Simulation summary

Q: What does HISS give for the complex formed by a vacant oxygen site and substitutional tin on the hafnium site (Vac_O–Sn_Hf) in monoclinic HfO2 (O sublattice position coordinated by 3 Hf atoms, mean separation 2.08 Å, total spin magnetization 0 μB (charge state +2), 1 μB (charge state +1), metastable state of the +2 defect) (remark: one charge is never the lowest (negative U); such values missed their lab check)?
A: The Eem^vert (e⁻ capture, initial q = +2) is 1.14 eV and the E_abs for electron photoemission to the conduction band from q = +1 (vertical) is 4.33 eV.